SevenNet-0 (machine-learned potential) predicts that pyrite-type PbO₂ (+3% uniaxial strain along [111]) has a total energy per atom referenced to zero strain of 5.027 meV atom⁻¹ and a uniaxial normal stress (compression negative) of 3.914 GPa.

HSE12s predicts that SrCu₄Sn₂ (space group I4/mcm) (+2.4% biaxial strain in the (001) plane) (remark: doubtful) has a total energy per atom referenced to zero strain of 9.449 meV atom⁻¹.

GGA-PBEsol gives 87R-SiC (space group R3m) (+2.4% biaxial strain in the (11-20) plane) a total energy per atom referenced to zero strain of 19.73 meV atom⁻¹ and a mean in-plane stress (negative in compression) of 12.32 GPa.

PET-OMat-S+D3(BJ) (machine-learned potential) predicts that C5H13N3O3 (space group P-1) (-2% biaxial strain in the (001) plane) has a total energy per atom referenced to zero strain of 1.061 meV atom⁻¹ and a mean in-plane stress (negative in compression) of -0.903 GPa.

r²SCAN predicts that CaGa₄O₇ (space group C2/c) (+0.5% uniaxial strain along [010]) has a total energy per atom referenced to zero strain of 0.111 meV atom⁻¹ and a uniaxial normal stress (compression negative) of 0.643 GPa.

GGA-PBEsol gives In₂GaBNP₃ (space group P1) (+2% biaxial strain in the (010) plane) a total energy per atom referenced to zero strain of 7.877 meV atom⁻¹ and a mean in-plane stress (negative in compression) of 3.646 GPa.

MACE-MPA-0 (machine-learned potential) predicts that LaZn4 (space group Cmcm) (+1.8% shear strain between [001] and [100]) has a total energy per atom referenced to zero strain of 0.781 meV atom⁻¹ and a tangential stress of 0.694 GPa.

CHGNet 0.3.0 (machine-learned potential) predicts that Ni3Au2Zn3 (space group P-4m2) (+1.5% uniaxial strain along [001]) has a total energy per atom referenced to zero strain of 0.427 meV atom⁻¹ and a uniaxial normal stress (compression negative) of 0.676 GPa.

r2SCAN+D3(BJ) predicts that In₂Ga₄Te₅Se (space group Cm) (+3% biaxial strain in the (010) plane, other dimensions held) has a total energy per atom referenced to zero strain of 7.912 meV atom⁻¹ and a mean in-plane stress (negative in compression) of 1.331 GPa.

PET-MAD-S 1.6 (machine-learned potential) gives PbSnTe₂ (space group P4/mmm) (-1.5% biaxial strain in the (001) plane) a total energy per atom referenced to zero strain of 5.295 meV atom⁻¹ and a mean in-plane stress (negative in compression) of -1.768 GPa.

PET-OMat-S (machine-learned potential) predicts that Gd3RuO7 (space group Cmcm) (-2.25% biaxial strain in the (010) plane) has a total energy per atom referenced to zero strain of 13.84 meV atom⁻¹ and a mean in-plane stress (negative in compression) of -7.509 GPa.

CHGNet 0.3.0 (machine-learned potential) predicts that rhombohedral LaCrO₃ (-1.5% biaxial strain in the (10-10) plane) has a total energy per atom referenced to zero strain of 3.040 meV atom⁻¹ and a mean in-plane stress (negative in compression) of -3.101 GPa.

r2SCAN+D3(BJ) predicts that C₄H₆AuF₆N₂P (space group Pa3̄) (-1% uniaxial strain along [110]) (remark: doubtful: the cell may not be fully relaxed) has a total energy per atom referenced to zero strain of 0.084 meV atom⁻¹.

GGA-PBEsol predicts that monoclinic BaBiO₃ (space group C2/m) (+3% uniaxial strain along [001]) has a total energy per atom referenced to zero strain of 6.868 meV atom⁻¹ and a uniaxial normal stress (compression negative) of 4.559 GPa.

r²SCAN gives NiAs-type ScTe (space group P6₃/mmc) (-2.4% uniaxial strain along [11-20]) (remark: doubtful) a total energy per atom referenced to zero strain of 3.136 meV atom⁻¹.

rVV10 gives Zr2TiS2Se4 (space group P3m1) (+1% biaxial strain in the (0001) plane) a total energy per atom referenced to zero strain of 1.749 meV atom⁻¹ and a mean in-plane stress (negative in compression) of 1.203 GPa.